Calculated properties

PET-MAD-S 1.6+D3(BJ) (machine-learned potential) run on ReSTe [P1̄] (remark: without LO-TO splitting) finished: highest phonon wavenumber at q = 0 (without LO–TO splitting) = 388 cm^-1
GGA-PBEsol run on Hf₅MnSb₂ [I4/mcm], (101) slab, 9.8 Å film finished: near-Fermi-level density of states (DOS, window half-width ≈ 0.2 eV) = 0.948 states/eV per atom, spin polarization P close to the Fermi level = 7.72 %, largest atomic spin magnetic moment = 1.219 μB
r2SCAN meta-GGA run on CsPbBr3 [R-3c] finished: a-axis lattice constant = 8.445 Å, length of lattice vector c = 19.90 Å
DFT-LDA run on Ca₂AgAuAs₂, film with its surfaces parallel to the (112̄0) planes, about 9 Å thick finished: E_vac − E_VBM = 4.2 eV
HSEsol run on BaCuAs [P213], (001) surface, 13.2 Å film finished: theoretical lowest direct band-gap energy E_dir = 1.503 eV
vdW-DF3-opt2 run on Ga2Al3As5 [Cm], (010) surface, 4.0 Å film finished: E_vac − E_VBM = 5.6 eV
r2SCAN meta-GGA run on Cs₂TaBr₆ [P3̄m1] finished: near-Fermi-level density of states (DOS, window half-width ≈ 0.2 eV) = 1.127 states/eV per atom
GGA-PBEsol run on B-type lutetium oxide, (100) slab, 4.5 Å film finished: γ_surf = 1.4 J/m²
GGA-PBEsol run on Zr2VTe6, neutral Te vacancy (next to 3 Zr) in a sheet, 27-atom cell finished: thickness between the outermost atoms = 3.747 Å, average nearest-neighbor outward relaxation at the defect site = 0.256 Å, maximum host-atom displacement Δr_max = 0.333 Å
r2SCAN+SOC run on GeSiC₃ [Cm], Va_Ge[0] (site 1 of 2), 50-atom cell finished: near-Fermi-level density of states (DOS, window half-width ≈ 0.4 eV) = 0.112 states/eV per atom
mBEEF run on Hf₄Ru₃Ir, film with its surfaces parallel to the (100) planes, about 11 Å thick ({110} on the underlying cubic axes), with Fe for the outermost Ru finished: magnetization M = 0.1 Bohr magnetons per atom
r2SCAN+rVV10 run on Ba₂NiF₆ [P3̄m1], (101̄0) slab, 9.9 Å film finished: γ_surf = 0.9 J/m²
r2SCAN meta-GGA run on AuHf [P4/nmm], (001) slab, 12.5 Å film finished: E_vac − EF = 4.1 eV
DFT-LDA run on ordered CsRbK₀.₅Na₀.₅As [P3m1] finished: near-Fermi-level density of states (DOS, window half-width ≈ 0.4 eV) = 0.651 states/eV per atom
HSE06 hybrid DFT run on chalcopyrite CuGaSe2 [I-42d], Ti substituting for Ga, 1 in 8 (remark: doubtful: it includes the strain energy of another functional's geometry) finished: energy of substitution = -0.8 eV
EV93 run on NbPtSi [Pnma] finished: near-Fermi-level density of states (DOS, window half-width ≈ 0.4 eV) = 0.562 states/eV per atom
ADP (force field) run on chromium [Im3̄m], Crᵢ[0], 32-atom cell, from the pure elements finished: formation energy E_f = 4.1 eV
EAM (force field) run on TaCu₂ [P6/mmm] finished: VRH shear modulus G = 52.61 GPa, E_VRH = 140.0 GPa, C11 = 205.2 GPa, C12 = 91.20 GPa, C13 = 87.57 GPa, C33 = 315.6 GPa
PET-MAD-S 1.6 (machine-learned potential) run on ordered Cd₀.₂₅Zn₀.₇₅S [Cm] finished: ΔHf = -1.0 eV atom⁻¹
GGA-PBEsol run on ordered Mg₀.₇₅Hg₀.₂₅Se [P4̄3m], Ga_Hg, 1 in 4 finished: energy of substitution = 0.1 eV
r2SCAN+rVV10 run on marcasite-type nickel diselenide, (100) slab, 4.8 Å film finished: E_vac − EF = 5.0 eV
HSE06 hybrid DFT run on Sc₃RhAl₃Si₂ [P6̄2m] finished: near-Fermi-level density of states (DOS, window half-width ≈ 0.4 eV) = 0.260 states/eV per atom
r2SCAN+rVV10 run on SrPdAg₄ [F4̄3m] finished: near-Fermi-level density of states (DOS, window half-width ≈ 0.4 eV) = 0.276 states/eV per atom
HSEsol run on rutile VO2 [P42/mnm], (101) surface, 4.8 Å film finished: magnetization M = 0.3 Bohr magnetons per atom
HSE06+D3 run on ordered LiYI₂.₅Br₁.₅ [Cm] finished: mass density = 4.135 g/cc, average nearest-neighbor distance ⟨dNN⟩ = 2.896 Å, a-axis lattice constant = 14.66 Å, cell parameter along the b axis = 8.425 Å, length of lattice vector c = 8.661 Å, β angle of the conventional unit cell = 126.9 °
r2SCAN meta-GGA run on TaNbN [Cm], S_N (site 2 of 2), 16.7% S finished: near-Fermi-level density of states (DOS, window half-width ≈ 0.4 eV) = 0.464 states/eV per atom
HSE06 hybrid DFT run on Sc₂Zr₂N₃, film with its surfaces parallel to the (001) planes, about 11 Å thick (on the ordered crystal's own axes), with Ti for the outermost Zr finished: magnetization M = 0.2 Bohr magnetons per atom
rMS-RPBEl run on UGa₃ [Pm3̄m] finished: near-Fermi-level density of states (DOS, window half-width ≈ 0.4 eV) = 1.075 states/eV per atom, largest atomic spin magnetic moment = 2.138 μB; vs lab value: ordered moment 0.72 μB (Cu3Au type, for U, 4.2 K, neutron diffraction)
HSEsol run on MgZn2F6 [P-31m], (10-10) surface, 17.7 Å film finished: theoretical bandgap energy = 6.6 eV
r2SCAN meta-GGA run on CoAlGe [P4/nmm] finished: magnetization M = 0.2 Bohr magnetons per atom
r2SCAN meta-GGA run on CaRhN [P4/mmm], (110) surface, 5.0 Å film finished: near-Fermi-level density of states (DOS, window half-width ≈ 0.2 eV) = 0.333 states/eV per atom
r2SCAN meta-GGA run on BaPdTe [I4₁md] finished: theoretical lowest direct band-gap energy E_dir = 0.553 eV